DFT-PBE run on Li5Co9As7 (P-6) finished: magnetic moment per atom = 0.00 μB per atom
DFT-PBEsol run on Li2Sb2O3Te3 (R3) finished: mass density = 5.549 g/cm^3, mean nearest-neighbour distance = 2.348 Å, unit-cell parameter a = 5.620 Å, lattice constant c = 22.59 Å, mean Sb-site bond distance (CN = 3) = 2.117 Å
PBE+D3(BJ) run on ordered GaTe0.5Se0.5 (R3m) finished: unit-cell parameter a = 3.939 Å, lattice constant c = 24.30 Å, mass density = 5.278 g/cm^3, mean nearest-neighbour distance = 2.517 Å, d_min(Te–first shell) = 2.638 Å, maximum distance from Te to its first-shell neighbors = 2.638 Å
PW91 run on beta-silicon nitride (P63/m), pressurized to 1.5 GPa (remark: doubtful: it includes the strain energy of another functional's geometry) finished: H − H(P31c) = -1.230 meV atom⁻¹
MACE-MPA-0 (machine-learned potential) run on TiNb3Li4 (Im-3m), biaxially strained by -3% in the (111) plane, cell otherwise fixed finished: lowest zone-center optical phonon frequency (negative if imaginary) = 50.17 cm-1
DFT (LDA) run on SrCaHf2O6 (P4/mmm), at 2 GPa finished: unit-cell parameter a = 5.705 Å, lattice constant c = 4.034 Å, mass density = 7.344 g/cm^3, mean nearest-neighbour distance = 2.183 Å, d_min(Ca–first shell) = 2.844 Å, maximum distance from Ca to its first-shell neighbors = 2.853 Å
GLLB-SC run on YGe2SbTe5 (P3m1), pressurized to 1 GPa finished: hole effective mass mh* harmonically averaged over directions = 0.134 m_0
DFT (LDA) run on Cr3NiAs4 (P-3m1) (remark: doubtful: it includes the strain energy of another functional's geometry) finished: formation energy from the elements = -0.08 eV per atom